Formula & Symmetry & System & Method & Remark & Result \\
\hline
pristine Si(100) in the p(2×2) asymmetric-dimer structure & - & one impact of a neutral 50 eV Ar atom, incident at 0° to the surface normal, trajectory 1.31 Å and 0.90 Å from two Si atoms at depths of 0.7 Å and 1.4 Å below the top respectively, 0 K slab & RPBE on r2SCAN geometries & not checked against measurements; the slab is thin for this impact; not converged with the k-mesh; one trajectory, not a mean & post-impact energy of the relaxed slab and all species leaving it, kinetic energy excluded, with respect to the original slab and the isolated projectile 7.21 eV \\
amorphous In-Ga-Zn-O (In:Ga:Zn = 3:2:1) & - & Ga atom (bonded to 4 O; to 5 O without the defect; 2.97 Å from the defect) at interstitial H (charge -1; as a hydroxyl; nearest metals Ga at 2.3 Å, Zn at 2.6 Å, In at 2.7 Å, Ga at 2.7 Å and Ga at 3.0 Å) & DFT (r2SCAN) & not checked against measurements; a learned potential made the glass; it may ionize in a larger cell; metals trap two of the electrons, and in HSE06 such forms are almost never as stable as charge +1; without the cell's charged background, about 0.2 eV higher per unit of positive charge; with the core hole its sign may differ & initial-state Ga 1s core-level shift (CLS) from the mean Ga binding energy in the defect-free film 0.23 eV; initial-state gallium 1s core-electron binding energy minus that of the same atom without the defect 0.17 eV \\
low-density amorphous InGaZnO$_{4}$ (5.24 g/cm³) & - & H atom (neighbours Zn at 1.68 Å (which has 3 O), Ga at 1.69 Å (4 O); nearest O at 2.33 and 2.41 Å) at an O vacancy with one H 2.5 Å away (charge 0; as H on metal; the missing O was bonded to 1 In, 1 Ga and 1 Zn; the metals nearest to the vacant site are In at 2.0 Å, Zn at 2.2 Å, In at 2.6 Å, Ga at 3.1 Å and Zn at 3.1 Å) & HSE06 on r2SCAN geometries & not checked against measurements; a learned potential made the glass; this form is never the stable one in HSE06 & isotropic hyperfine constant A$_{iso}$ of ¹H 31.7 MHz; smallest-magnitude eigenvalue of the ¹H hyperfine matrix 29.5 MHz; principal hyperfine parameter A$_{ii}$ of ¹H (second largest in magnitude) 30.0 MHz; largest-magnitude principal value of the ¹H hyperfine tensor 35.7 MHz \\
sinoite (Si$_{2}$N$_{2}$O) & - & boron-aluminum pair ($\mathrm{B_{Si}}$–$\mathrm{Al_{Si}}$), charge -1, spin 1/2, about C1 symmetry, nucleus: B with 1 O at 1.46 Å and 3 N at 1.57 to 1.62 Å, part of the defect, 1.62 Å from the atom with the most spin & hybrid DFT (HSE06) & - & ¹¹B quadrupolar coupling constant C$_{Q}$ 0.55 MHz; EFG asymmetry parameter η 0.72; local spin population from Voronoi analysis -0.011 electrons; s contribution to the site's PAW-sphere spin magnetisation -0.004 electrons; p-orbital spin population in the atom's PAW sphere -0.013 electrons \\
reaction AlH3(N(CH3)3)* → AlH3* + N(CH3)3* on Al/Rh-terminated RhAl(110) precovered with 3.0 CH2CHCH2 per nm² & - & A = 1.01 nm² & harmonic transition-state theory on optB88-vdW//rev-vdW-DF2 & the same calculation in rev-vdW-DF2 missed its lab check on clean surfaces' barriers; only an estimate, as no saddle converged; may be too fast, as any rise to the separated fragments isn't counted & log10 k$_{f}$(200 °C) in s⁻¹ 6.8; log10 k$_{f}$(300 °C) in s⁻¹ 8.0; log10 k$_{f}$(400 °C) in s⁻¹ 8.9; log10 of the probability of reaction per impinging gas molecule at 300 °C, provided the layer does not block it 0.0 \\
lanthanum–rhenium neutral-atom pair in isolation & - & lowest electronic state found, relative to the separated-atom limit & scalar-relativistic PBE0 & not checked against measurements; lacks spin-orbit coupling, which matters here & energy relative to the separated atoms at R = 1.1 Å 192.5 eV; energy relative to the separated atoms at R = 1.2 Å 118.6 eV; energy relative to the separated atoms at R = 1.3 Å 72.38 eV; energy relative to the separated atoms at R = 1.4 Å 43.25 eV; energy relative to the separated atoms at R = 1.5 Å 24.81 eV; energy relative to the separated atoms at R = 1.6 Å 13.22 eV \\
perovskite KTaO3 with 2 Na for K in 8 formula units & - & one quasi-random cell, stress-free, space group P4/mmm & DD-PBE0 on r2SCAN+rVV10 geometries & not checked against measurements; its symmetry isn't settled & computed bandgap 3.8 eV \\
cubic NbC & #225 & vacancy-assisted platinum migration, occupying the C lattice site, associated with a missing C atom & DFT (r2SCAN) & - & net atomic charge of Pt from Bader analysis, lowest-energy state -1.27 e; magnetic moment of Pt in the lowest-energy state 0 Bohr magnetons; defect-induced volume change upon relaxation, lowest-energy state 14.5 Å^3; shortest Pt–Nb interatomic distance in the most stable configuration 2.49 angstrom; shortest Pt–C interatomic distance in the most stable configuration 3.18 angstrom \\
amorphous In-Ga-Zn-O (In:Ga:Zn = 2:1:3) & - & In atom (neighbours O at 2.07, 2.14, 2.17 and 2.23 Å; H at 1.97 Å; nearest metal Zn at 3.22 Å; 1.97 Å from the defect) at an O vacancy holding one H (charge +1; as H on metal; the missing O was bonded to 2 In and 1 Ga; nearest metals In at 2.1 Å, In at 2.3 Å, Ga at 2.7 Å, Zn at 3.0 Å and Ga at 3.2 Å) & DFT (r2SCAN) & not checked against measurements; a learned potential made the glass; includes a lasting rearrangement of the glass; without the cell's charged background, about 0.2 eV higher per unit of positive charge; with the core hole its sign may differ & initial-state In 1s core-level shift (CLS) from the mean In binding energy in the defect-free film 0.72 eV; initial-state indium 1s core-electron binding energy minus that of the same atom without the defect 0.61 eV \\
bare ($\bar{1}$11) surface of monoclinic ZrO$_{2}$ & - & band of the symmetric C-H stretch of CH3 bonded to N (one mode per cell) at the reacting site after the step SiMe3(NMe2) → SiMe3* + NMe2*, simulation cell of 1.3 nm² & rev-vdW-DF2 & the product may have lower forms & average bond length for the stretching mode 1.109 angstrom \\
antiparallel bilayer of H-WTe2 on SnS2 in AbC CbC stacking & - & anion positions in capital letters, lowest plane first, strained to remove the lattice mismatch & rev-vdW-DF2 & not checked against measurements; rough, as the gap is nearly or fully closed; sensitive to the choice of valence shells & energy relative to AbC AcA stacking 94.77 meV per unit cell; van der Waals gap (distance between facing atomic planes) 3.848 angstrom \\
AgCl(100) facet & - & reaction Ag* + Cl* + THF(g) → Ag vacancy + AgCl(THF)(g) at a top Ag atom (originally bonded to 4 Cl), cell area 1.81 nm² & HSE06-D3(BJ)//r2SCAN+rVV10 & not checked against measurements; the whole slab distorted, so it may not be the real surface & overall reaction energy per atom removed 1.96 eV \\
amorphous In-Ga-Zn-O (In:Ga:Zn = 3:1:2) & - & O atom (bonded to 3 In; 3.82 Å from the defect) at an O vacancy with one H 4.0 Å away (charge -1; as H on metal; the missing O was bonded to 2 In and 2 Zn; the metals nearest to the vacant site are In at 1.3 Å, In at 1.7 Å, In at 2.8 Å, Zn at 3.8 Å and Ga at 3.8 Å) & DFT (r2SCAN) & such values missed their lab check; a learned potential made the glass; metals trap two of the electrons, and in HSE06 such forms are almost never as stable as charge +1 & C_Q (e²qQ/h) of ¹⁷O 4.75 MHz; EFG asymmetry parameter η 0.33 \\
hydroxylated bixbyite In$_{2}$O$_{3}$(111) (3.4 bridging OH nm⁻²) & - & reaction O-H* + Zr(NMe2)4 → O-Zr(NMe2)3* + HNMe2 (first ligand exchange), surface supercell of 1.78 nm² & r2SCAN+rVV10 & this method missed its lab check on barriers; a barrierless path may exist & transition-state energy relative to the adsorbed state 0.06 eV; relative energy of the transition state (zero = separated reactants) -2.22 eV; reverse barrier height with respect to the products in their adsorbed state 0.50 eV; overall activation energy, largest rise from any state to a later one, with desorption included 0.77 eV \\
cubic TiN & #225 & bismuth at the titanium position & PBEsol on r2SCAN geometries & not checked against measurements & solution energy of Bi relative to bulk Bi and bulk Ti 9.62 eV \\
Zn-Zr co-doped h-BN-like AlN (16.7% Zn, 16.7% Zr of cation sites), constrained to be planar & - & epitaxially strained to the (0001) plane of the wurtzite phase at +2% biaxial strain, single Al$_{32}$Zn$_{8}$Zr$_{8}$N$_{48}$ SQS & DFT (r2SCAN) & not checked against measurements & energy relative to the wurtzite film 206.8 meV per formula unit \\
vapor-phase ligand redistribution WCl$_{6}$ + Al(N(CH$_{3}$)$_{2}$)3 → W(N(CH$_{3}$)$_{2}$)Cl$_{5}$ + Al(N(CH$_{3}$)$_{2}$)2Cl & - & - & ωB97X-D3(BJ) & - & newly formed W–N bond distance in product 1 1.92 angstrom; Mayer bond order of the first product's new tungsten–nitrogen bond 1.31; net atomic charge of W in the first product by Hirshfeld partitioning 0.58 e; Al-Cl distance (new bond, second product) 2.10 angstrom; Mayer bond index for the Al-Cl bond formed in the second product 1.13; Hirshfeld (stockholder) charge on the second product's Al atom 0.57 e \\
the reaction Al(C2H5)3Cl* + Cu* → Al(C2H5)2Cl* + Cu(C2H5)* on Al/Cu-terminated η2-CuAl(001) (axes b < c < a) & - & - & harmonic transition-state theory on RPBE//rev-vdW-DF2 & the saddle is only one stage's, and another may be higher; DFT didn't follow the whole path & log10(k$_{f}$/s⁻¹) at 200 °C, per site at unit coverages 7.5; log10(k$_{f}$/s⁻¹) at 300 °C, per site at unit coverages 8.5; log10(k$_{f}$/s⁻¹) at 400 °C, per site at unit coverages 9.2; log10 of the backward rate constant in site⁻¹ s⁻¹ at 300 °C and unit coverages 2.3 \\
aqueous-phase rupture of the Ge–N linkage in GeF$_{3}$-NHGe(OH)$_{3}$, a molecular model of surface-oxidised germanium nitride, by H$_{2}$O$_{2}$ whose O–O bond stays unbroken & - & 1 M etchant, 3 more waters treated explicitly, associative channel & ωB97M-V/SMD//B3LYP-D4 & this method missed its lab check & electronic energy of adduct INT3 minus the sum of the electronic energies of the isolated reactants -109.5 kJ mol⁻¹; electronic energy of the fourth transition state relative to the separated reactants (Ge-O forms and H transfer) -91.4 kJ/mol; electronic energy of INT4 (adduct) relative to the separated reactants -121.9 kJ mol⁻¹; electronic energy of transition state 5 (H transfer) vs. separated reactants -122.6 kJ mol⁻¹; electronic energy of the 5th intermediate (adduct) minus the sum of the electronic energies of the isolated reactants -129.9 kJ mol⁻¹; electronic energy of the exit-channel complex relative to the separated-reactant asymptote -122.0 kJ mol⁻¹ \\
zinc-blende Si$_{0.5}$Ge$_{0.5}$ & - & hydrogen-vacancy pair ($\mathrm{H_{i}}$–$\mathrm{Vac_{Si}}$), ordered-alloy cell, N↑ − N↓ equivalent to 1 μB with defect charge 0 and 2 μB with defect charge -1 & hybrid DFT (HSE06) & the spin is unsure & configuration coordinate displacement ΔQ for the 0/-1 transition 3.86 amu^½ Å; maximum atomic displacement between charge states 0 and -1 0.22 angstrom \\
2% biaxially compression-strained free-standing 2H-WS$_{2}$ monolayer carrying a single F adatom & - & - & r2SCAN+rVV10 & such values missed their lab check & (0/1+) defect level above the top of the valence band 0.25 eV; (0/1+) defect level below the bottom of the conduction band 1.85 eV; defect level ε(+1/0) with respect to the vacuum level -5.61 eV; (1-/0) defect level above the top of the valence band 0.97 eV; (1-/0) defect level below the bottom of the conduction band 1.13 eV; defect level ε(0/-1) with respect to the vacuum level -4.89 eV \\
an extra Tl atom in fluorosilicate glass (SiOF) with 7% F & - & charge 0, mean over cells' lowest sites & DFT (r2SCAN) & not checked against measurements; the glass is a bond-switching model & heat of solution relative to bulk Tl 1.83 eV; dissolution energy with respect to a free Tl atom -0.25 eV \\
uncovered (110) face of tungsten & - & F atom (bonded to 2 W of the surface; one of 2 alike) of reacted CF3 (split into CF (on W) and 2 × F (on W)), adsorption density 0.88 nm⁻² & r2SCAN ΔSCF on r2SCAN+rVV10 geometries & not checked against measurements; other products may be lower & BE(F 1s) + Φ(adsorbate-free surface) − BE(F 1s, F bonded to H in HF gas) -4.94 eV; F 1s BE shift, initial-state part (adsorbate-free surface WF added, reference: F bonded to H in gas-phase HF) 0.69 eV; electronic relaxation part of the work-function-corrected fluorine 1s XPS shift vs. F attached to H in HF vapour (Φ of the adsorbate-free surface added) -5.63 eV \\
the reaction acac* + CH3OH* → Hacac* + CH3O* on Ir(100) & - & Hacac: acetylacetone (enol), acac: acetylacetonate & RPBE//rev-vdW-DF2 & close to its periodic image, so may depend on the cell's size & energy barrier measured from the isolated adsorbed reactants 0.89 eV \\